Simulation summary

single In atom on freestanding 1H-WSe2 monolayer with an Se divacancy formed by removing the top and bottom Se atoms of one column / rev-vdW-DF2 on r2SCAN+rVV10 geometries (remark: the same calculation in r2SCAN+rVV10 missed its lab check; the saddle is unconfirmed) / relative energy of the permeation transition state (reference: isolated atom) 1.19 eV / saddle-point energy for permeation through the sheet, relative to an adatom on the pristine sheet 1.90 eV
clean (110) surface of tungsten, (cyclopentadienyl)tris(dimethylamido)hafnium adsorbed on a full inhibitor layer of butyl(dimethylamino)dimethylsilane (bound by SiMe2(nBu)(NMe2) → SiC8H20N* + ½ H2; 2.0 per nm²), less one molecule per cell,, 1.48 nm² periodic slab, gas held at 10 Pa / transition-state theory on rev-vdW-DF2//r2SCAN+rVV10 (remark: not checked against measurements; it binds more strongly between the inhibitors; rates may be too high at low temperature; with estimated vibrations) / log10(equilibrium coverage) of the molecularly adsorbed species at 250 °C, as a fraction of sites and with reactions neglected -8.3
amorphous MoO3 with 4.1 OH per nm² (a model of molybdenum's native oxide), reaction O-H* + HfCpCl3 → O-Hf(C5H5)Cl2* + HCl (HfCpCl3 = trichloro(cyclopentadienyl)hafnium), 1.46 nm² cell / HSE06-D3(BJ)//r2SCAN+rVV10 (remark: r2SCAN+rVV10 missed its lab check on barriers; one patch of a glass that a learned potential made) / activation barrier relative to the adsorbed state 0.48 eV / transition-state energy relative to the separated reactants -0.40 eV
clean (0001) surface of ruthenium, reaction [C2H3O2]* + AlMe2(OiPr) → Me* + [C2H3O2]AlMe(OiPr)* (AlMe2(OiPr) = isopropoxodimethylaluminium) at a full inhibitor layer of acetic acid (bound by AcOH → C2H3O2* + ½ H2; 7.6 per nm²), less one molecule per cell,, in-plane cell area 1.57 nm² / r2SCAN+rVV10 / reacting Al-O distance at the transition state 2.53 Å / reacting Al-C distance at the transition state 2.11 Å / reacting C-Ru distance at the transition state 2.19 Å
gaseous MoO(OMe)2⁺, doublet, cation of: dimethoxooxomolybdenum / ωB97X-D3(BJ) / Hirshfeld charge on Mo 1.12 e / net Hirshfeld charge on the single-atom oxygen ligand of the central molybdenum -0.24 e / Hirshfeld partial charge of each methoxide ligand 0.06 e / Hirshfeld atomic spin population of molybdenum 0.94 / Hirshfeld spin population on the terminal O atom bonded to the central Mo 0.02 / integrated Hirshfeld spin density on each methoxo ligand 0.02
a-InGaZnO4 (low density, 5.53 g/cc), O atom (bonded to 1 Ga and 3 Zn; 3.72 Å from the defect) at an O vacancy holding two H (charge +2; as one H on metal and a hydroxyl; the missing O was bonded to 1 In and 2 Ga; nearest metals Ga at 1.7 Å, In at 2.2 Å, Ga at 2.5 Å, Zn at 3.0 Å and Ga at 3.5 Å) / r2SCAN (remark: such values missed their lab check; a learned potential made the glass) / oxygen-17 quadrupolar coupling C_Q -1.18 MHz / asymmetry parameter η of the electric field gradient tensor 0.66
Rh(111) with 9.1 F per nm² on its terrace, etch step *RhF + *F → RhF2(g) (the Rh is an adatom, and takes F from the terrace), 0.99 nm² cell / r2SCAN+rVV10 (remark: not checked against measurements; its electronic state is in doubt; r2SCAN+rVV10's magnetism here may be an artefact; the open-shell product is less sure) / desorption energy of the volatile product 2.57 eV / energy to desorb the gaseous product from its lowest-energy adsorbed form found 2.79 eV
tin–iridium neutral-atom pair in isolation, lowest-energy state found, zero impact parameter, as a function of c.m. collision energy / scalar-relativistic LDA (remark: not checked against measurements; lacks spin-orbit coupling, which matters here) / distance of closest approach at 1 eV 1.843 Å / distance of closest approach at 3 eV 1.794 Å / distance of closest approach at 10 eV 1.672 Å / distance of closest approach at 30 eV 1.491 Å / distance of closest approach at 100 eV 1.242 Å